DFT results

## Ca3Al2O6 (space group R3c), (01-12) surface
DFT-r2SCAN results
surface formation energy: 1.28 J/m^2

## orthorhombic Pt$_2$OsTh$_3$ (space group Pnma, orthorhombic)
DFT-r2SCAN results
shear modulus μ: 37 GPa
Young modulus: 100 GPa

## orthorhombic BeCdS$_2$ (space group Pna2$_1$, orthorhombic)
DD-RSH-CAM with spin-orbit coupling results
calculated band-gap energy: 4.13 eV

## Sc3Fe (space group Cmcm)
DFT-r2SCAN results
intermediate principal plasma energy normalized to the largest: 0.83
solar-weighted absorptance of a planar surface: 43 %
luminous transmittance in daylight (200 nm film): 0.00 %
Q$_{LSP}$ (−ε′/ε″) at 555 nm: 0.15
reflectance at 555 nm: 55 %
polarization contrast in reflectance at 555 nm: 7 points

## Na3Mg2SbS6 (space group C2/m)
DFT-HSE06 results
calculated E$_g$ (direct): 2.20 eV
mass density: 2.98 g/cm³
formation energy ΔE$_{cp}$ relative to the most competing phases: -2 meV per atom

## tetragonal TiGeO$_4$ (space group I4$_1$/amd, tetragonal)
DFT-r2SCAN results
mass density: 4.88 g/cm³
formation energy ΔE$_{cp}$ relative to the most competing phases: 162 meV per atom
cohesive energy E$_c$: 5.73 eV/atom

## tetragonal ZnAg$_2$SiTe$_4$ (space group I$\bar{4}$, tetragonal)
AMSET without the carriers' screening of phonons (r²SCAN's bands fitted to HSE06's, with spin-orbit coupling) results
μ$_e$ (AMSET, 300 K): 333 cm² V⁻¹ s⁻¹
peak n-type thermoelectric power factor S²σ at 300 K from AMSET: 11.3 μW/(cm K²)
S (AMSET, n$_e$ = 10¹⁹ cm⁻³, T = 300 K): -204 uV/K
maximum n-type thermoelectric figure of merit at 300 K for an assumed κ$_L$: 0.28
AMSET electron mobility along the second-best axis at 300 K: 338 cm² V⁻¹ s⁻¹
electron POP scattering rate at 300 K (undoped crystal): 18.0 per ps

## tetragonal Ni$_{13}$Fe$_3$ (space group P4/mmm, tetragonal)
DFT-r2SCAN results
cell volume per atom: 10.7 Å3/atom

## orthorhombic Cu$_2$AgPS$_4$ (space group Pmn2$_1$, orthorhombic)
r²SCAN+rVV10 results
shear modulus μ: 27 GPa
Young modulus: 74 GPa

## orthorhombic Mn$_3$NbHf$_2$ (space group Amm2, orthorhombic), no spin
DFT-r2SCAN results
mass density: 11.15 g/cm³
cohesive energy E$_c$: 4.75 eV/atom
total DOS at the Fermi energy: 0.834 per eV per atom

## BaSrCeZrO6 (space group P-1), (100) surface
DFT-r2SCAN results
surface formation energy: 1.06 J/m^2

## Ca2Ru3O8 (space group C2/m)
DFT-r2SCAN results
largest atomic magnetic moment: 1.18 μB
J$_s$: 0.00 T
energy of the lowest non-ferromagnetic order relative to the ferromagnetic state: -54 meV per magnetic atom